crystal & space group & method & resistivity times mean free path along worst axis [×10⁻¹⁶ Ω m²] \\
\hline
GaPt$_{2}$Ca$_{8}$ & C2/m & r²SCAN & 33.6 \\